Calculated properties

Calculations on the gas–solid reaction TiF4(g) + 4/3 NH3(g) → TiN(s) + 1/6 N2(g) + 4 HF(g), written per TiF4 molecule with rev-vdW-DF2 (remark: this method missed its lab check, putting depositions too far uphill) yield an electronic energy change of the reaction, ΔE of 3.01 eV, a Gibbs free energy of reaction at 200 °C and 1 bar partial pressure of each gas of 1.85 eV, a Gibbs free energy of reaction at 300 °C and 1 bar partial pressure of each gas of 1.64 eV and a Gibbs free energy of reaction at 400 °C and 1 bar partial pressure of each gas of 1.43 eV. With RPBE ΔSCF on r2SCAN+rVV10 geometries, we obtain for an F atom (bonded to S, and to Ru of the surface; one of 2 alike) of intact adsorbed SF4 on Ru(0001), with a quarter layer of O in hcp hollows (2×2) (coverage 0.99 per nm²) (remark: not checked against measurements; at best metastable, as a reacted form is lower; a bond of the surface opens) a ΔEB(F 1s) + Φ(adsorbate-free surface), relative to gaseous SF4 F bonded to S at 1.66 Å of -3.77 eV. With r2SCAN+rVV10, we obtain for GaN:Li,P (12.5 and 12.5 cat%, respectively), layered hexagonal structure with the layers fixed flat (unstressed, disorder represented by a single Ga36Li6P6N48 quasirandom cell) an effective CN of Ga of 3.6, an average bond length of Ga of 1.937 Å, an effective CN of P of 3.7, an average bond length of P of 1.686 Å, an effective CN of Li of 3.9 and an average bond length of Li of 2.031 Å. With r²SCAN, we obtain for an O atom (bonded to 2 In and 1 Zn; 2.65 Å from the defect) at an O vacancy (charge +2; the missing O was bonded to 1 In, 1 Ga and 1 Zn; nearest metals Zn at 1.8 Å, Ga at 2.0 Å, In at 2.6 Å, In at 3.3 Å and In at 3.4 Å) in amorphous 3:1:2 indium-gallium-zinc oxide (remark: not checked against measurements; a learned potential made the glass; the structure isn't a minimum in HSE06; without the cell's charged background, about 0.2 eV higher per unit of positive charge; with the core hole its sign may differ) an O 1s XPS binding energy shift (initial-state approximation) referenced to the mean of all O sites in the defect-free film of -0.01 eV and an initial-state chemical shift of the O 1s XPS binding energy from the same atom's defect-free value of -0.06 eV. Calculations on Sn substituting for Zn (Sn_Zn) in sphalerite zinc telluride (neutral, off-site Sn, vacancy–interstitial-like, defect concentration 1×10²⁰ cm⁻³) with HSE06 (partly with r2SCAN force constants) + T-matrix and Boltzmann transport (remark: the same calculation in r2SCAN missed its lab check) yield a 300 K lattice thermal conductivity with phonon MFPs boundary-limited to 20 nm of 2.08 W/(m K), a 300 K lattice thermal conductivity with phonon MFPs boundary-limited to 100 nm of 3.61 W/(m K) and a 300 K lattice thermal conductivity with phonon MFPs boundary-limited to 1000 nm of 5.99 W/(m K). With r²SCAN, we obtain for the H–vacancy complex (H_i–Va_As) in zinc-blende gallium arsenide (space group F-43m) (net magnetization 0 μB (q = +2), 1 μB (q = +1), metastable geometry for q = +1) (remark: one charge is never the lowest (negative U); such energies were too low in their lab check) a vertical photoionization energy for electron emission from charge state +1 of 0.94 eV and a vertical valence-band-to-defect transition energy, initial charge +2 of 0.91 eV. With ωB97X-D3(BJ), we obtain for the gas-phase protolysis Ti(CH3)2Cp2 + HI → Ti(CH3)Cp2I + CH4 a distance between the newly bonded Ti and I atoms in the first product of 2.69 Å, a Mayer bond order (MBO) of the newly formed Ti–I bond in the first product of 1.02, a Ti Hirshfeld charge (first product) of 0.29 e, a H-C distance (new bond, second product) of 1.10 Å and a Mayer bond order between the newly bonded H and C atoms in the second product of 1.00. Calculations on an extra Co atom in amorphous AlN (charge +2, Fermi level at mid-gap, mean over cells' lowest sites) with DD-PBE0 on r2SCAN geometries (remark: not checked against measurements; a learned potential made the glass) yield a solution energy referenced to the isolated Co atom of -1.91 eV. Calculations on gaseous GaCl2(iPr-amd) (name: dichloro(N,N'-diisopropylacetamidinato)gallium) with G0W0@ωB97X-D3(BJ)//ωB97X-D3(BJ) (remark: not checked against measurements) yield an IE of occupied level 26, numbered from the top with degenerate levels merged of 26.3 eV, an IE of occupied level 27, numbered from the top with degenerate levels merged of 26.3 eV, an IE of occupied level 28, numbered from the top with degenerate levels merged of 26.4 eV, an IE of occupied level 29, numbered from the top with degenerate levels merged of 27.6 eV and an IE of occupied level 30, numbered from the top with degenerate levels merged of 30.0 eV. With ωB97X-D3(BJ), we obtain for an intermediate of the gas-phase ligand exchange Mo((CH3)3CN)2Cl2 + AlH3 → MoH((CH3)3CN)2Cl + AlH2Cl (singlet state, old and new bonds both present) an entropy change from the isolated reactants at 298 K and 1 bar of -153.5 J/(mol K), a d(Mo–Al) of the additional bond between the reactants of 2.96 Å, a bond order (Mayer) of the additional Mo···Al bonding interaction between the reactants of 0.24 and a sum of Hirshfeld charges on the atoms of the first reactant of 0.09 e. Calculations on the first transition state in the aqueous cleavage of the Hf-O bond of Hf(OH)3-OSi(OH)3 (a cluster model of a silicate of Hf) by F⁻ (3 further explicit waters, etchant at 1 mol/L, a path on which the metal first binds the new group; at this point: Hf-F forms) with ωB97M-V/SMD//B3LYP-D4 yield a Hf(central)–O(leaving) Wiberg index of 0.66 and a Wiberg bond index of the forming Hf–F bond of 0.12. Calculations on an O atom (bonded to 3 In and 1 Ga; 3.71 Å from the defect) at interstitial H (charge -1; as a hydroxyl; nearest metals Ga at 2.3 Å, Ga at 2.5 Å, In at 2.5 Å, Ga at 2.9 Å and In at 3.0 Å) in amorphous In-Ga oxide (In:Ga = 1:2) with HSE06 on r2SCAN geometries (remark: such values missed their lab check; a learned potential made the glass; metals trap two of the electrons, and in HSE06 such forms are almost never as stable as charge +1; includes a lasting rearrangement of the glass) yield an oxygen-17 quadrupolar coupling C_Q of -1.50 MHz. With DD-PBE0 on HSE06 geometries, we obtain for Nb on Sn's site next to Zn on Sn's site in rutile SnO2 (space group P42/mnm) (charge +1, spin 1, about C1 symmetry, nucleus: Sn with 6 O at 2.02 to 2.21 Å, 3.69 Å from the atom with the most spin) (remark: the isotropic part lacks core polarization) a ¹¹⁹Sn isotropic hyperfine parameter of 59.3 MHz and a ¹¹⁹Sn dipolar hyperfine coupling T (A∥ = a_iso + 2T) of 3.05 MHz. Calculations on gaseous Sn(MeCp)2 (name: bis(methylcyclopentadienyl)tin) with ωB97X-D3(BJ) yield a zero-point energy EZP of 6.065 eV. Calculations on an interstitial N2 molecule in amorphous In-Ga-Zn oxide (In:Ga:Zn = 2:1:1) (mean over sites beside voids) with HSE06 + transition-state theory with r2SCAN prefactors (remark: a learned potential made the glass; not checked against measurements; a lower hop is often missed; one hop doesn't show how mobile it is) yield a log₁₀(k/s⁻¹) of the lowest-barrier N2 migration hop at 100 °C, q = 0 of -12.9, a log₁₀(k/s⁻¹) of the lowest-barrier N2 migration hop at 250 °C, q = 0 of -5.8 and a log₁₀(k/s⁻¹) of the lowest-barrier N2 migration hop at 400 °C, q = 0 of -1.9. Calculations on the Al–Al complex (Al_Si–Al_Si) in sinoite (disilicon dinitride oxide) (charge -1, spin 1/2, about C1 symmetry, nucleus: Al with 1 O at 1.70 Å and 3 N at 1.81 to 1.88 Å, part of the defect, 1.88 Å from the atom with the most spin) with r2SCAN on HSE06 geometries yield a ²⁷Al quadrupolar coupling constant of 8.48 MHz and a N↑ − N↓ in the atom's Voronoi cell of -0.003 electrons. With HSE06 ΔSCF on r2SCAN+rVV10 geometries, we obtain for an O atom (in C9H21O3Ti; bonded to C and Ti; accepting an H bond from O; one of 3 alike) of the adsorbed product of the step O-H* + Ti(OiPr)4 → O-Ti(OiPr)3* + iPrOH on amorphous Ta2O5 with 4.7 OH per nm² (coverage 0.79 per nm²) (remark: not checked against measurements; one small patch, and a learned potential made the glass; the surface is metastable, as it has a lower form; the product may have lower forms) a core-electron binding-energy shift of O 1s relative to O bonded to C and Ti in Ti(OiPr)4 vapour of -0.59 eV. With LAK ΔSCF on r2SCAN geometries, we obtain for an O atom (of a hydroxyl; neighbours Zn at 1.97 Å (which has 4 O), Zn at 2.01 Å (4 O), Zn at 2.02 Å (4 O); H at 1.032 Å; 1.03 Å from the defect) at interstitial H (charge +1; as a hydroxyl; nearest metals Zn at 2.3 Å, Zn at 2.3 Å, Zn at 2.6 Å, Zn at 2.6 Å and Zn at 2.7 Å) in indium zinc oxide (amorphous, 1 In per 5 Zn) (remark: a learned potential made the glass; without the cell's charged background, about 0.2 eV higher per unit of positive charge) a core-electron binding energy shift ΔCEBE of O 1s from the O mean in the defect-free film of 1.12 eV. Calculations on Zn on Al's site near the interface of amorphous Al2O3 on amorphous InGaZnO4 (0.4 Å into the amorphous Al2O3 from interface 2, at a site bonded to 4 O) with HSE (remark: one site in one model; involves a charge at which the stack's own anions bond to each other; this method missed its lab check; includes rebonding) yield a configuration-coordinate difference ΔQ between the +1 and -1 charge states of 17.1 amu^½ Å. With ωB97M-V/SMD//B3LYP-D4, we obtain for aqueous-phase rupture of the Si–O linkage in Si(OSiH3)2(OH)-OH, a cluster mimicking SiO2, by HF2⁻ in the presence of NH4⁺ (with 3 extra water molecules treated explicitly, 1 mol L⁻¹ preassembled etchant, via an associative pathway) (remark: this method missed its lab check) a ΔE‡_elec(gas) contribution to ΔG‡ (25 °C) of -12.1 kJ/mol, an implicit solvation contribution to the free energy barrier at 25 °C of 5.1 kJ/mol, a contribution of the zero-point energy change to the free energy of activation at 25 °C of 7.2 kJ/mol, a thermal enthalpy term ΔH‡_therm of the Gibbs energy of activation at 25 °C of -2.6 kJ/mol and an entropy term (-TΔS) of the free energy barrier at 25 °C of 60.5 kJ/mol. With PBEsol at r2SCAN's lattice, we obtain for the vacancy–B complex (Va_N–B_Ga) in wurtzite gallium nitride (space group P6_3mc) (charge +1, C3v symmetry, local vibrational mode: the highest of 5, 2-fold degenerate) a harmonic frequency of 934 cm⁻¹. Calculations on Si replacing C near the SiO2/4H-SiC interfaces on both polar faces (model 3) (site bound to 4 Si in 4H-SiC, 3.8 Å from interface 1, where its (0001) silicon face meets SiO2) with HSE (remark: one site in one model) yield a spin-only total magnetic moment of the supercell, charge state +2 of 0.00 μ_B, a nearest-neighbour distance of the Si atom (Si–Si), q = +2 of 2.171 Å and an IAO charge of the Si atom, charge state +2 of 0.04 e. With HSE, we obtain for nitrogen on the oxygen site near the interface of a-HfO2 on a-InGaZn4O7 (z = 1.7 Å into a-HfO2 (z = 0 at interface 2), bonding neighbors: 3 Hf) (remark: one site in one model; one charge is only metastable; this method missed its lab check; includes rebonding) a vertical trap level ET − EV(a-InGaZn4O7) for charge 0 → +1 of 0.22 eV, an E(q = +1, geometry of q = 0) − E(q = +1, relaxed geometry) of 2.37 eV and a configuration-coordinate difference ΔQ between the +1 and 0 charge states of 8.5 amu^½ Å. Calculations on hydrolysis of SiF3–NHBH2 (a cluster mimicking SiBN) at the Si–N bond promoted by H3PO4(aq) (with 3 extra explicit water molecules and 1 M etchant, via an associative route) with ωB97M-V/SMD//B3LYP-D4 (remark: this method missed its lab check; ωB97M-V's Si-N barriers are far below those from measured etch rates) yield a free energy of activation ΔG_act (25 °C, max. rise from reactants or any prior minimum) of 68.4 kJ/mol, a decadic logarithm of the Eyring–Polanyi rate per bond in s⁻¹ at 25 °C with etchant at 1 mol dm⁻³ of 0.8 and a log10 k_Eyring (second order, per bond, k in L mol⁻¹ s⁻¹, dilute limit, 25 °C) of 0.8.